| Crystal | Symmetry | Case | Theory | Surface energy [J m⁻²] |
|---|---|---|---|---|
| monoclinic Mg2Cd2STe3 | Cm, monoclinic | (010)-oriented surface, film thickness 4.4 Å | PBEsol | 0.3 |